| Compound | Space group | Method | ΔH_f [eV atom⁻¹] | observed |
|---|---|---|---|---|
| C7H13BF3N | P21/m | r²SCAN+rVV10 | -0.6 | - |
| PtGe4 | Ccce | DFT-r2SCAN | 0.0 | - |
| Mn₂NpGe₂ | I4/mmm, tetragonal | DFT-r2SCAN | -0.5 | - |
| CrLi₄F₆ | P2₁/c, monoclinic | r²SCAN+U | -3.0 | - |
| PuPaZn₂O₈ | Cmmm, orthorhombic | DFT-r2SCAN | -2.5 | - |
| HfCr₂Na₂S₆ | C2/m, monoclinic | DFT-r2SCAN | -1.4 | - |
| Bi₄Au₃CaBa₂ | P-4m2, tetragonal | r²SCAN+rVV10 | -0.7 | - |
| Fe₂Ce₅B₆ | R-3m, rhombohedral | DFT-r2SCAN | -0.4 | - |
| Rb2Tl2Te2Se | C2/m | r²SCAN+rVV10 | -0.7 | - |
| PdMgCa₂Sr | P4/mmm, tetragonal | DFT-r2SCAN | -0.3 | - |
| ZnAg₂Mg | I-4m2, tetragonal | DFT-r2SCAN | -0.1 | - |
| Li₂O₂ (dilithium peroxide) | P-6m2, hexagonal | DFT-r2SCAN | -1.5 | Li2O2 (P63/mmc): formation enthalpy -634.3 kJ/mol (298.15 K) |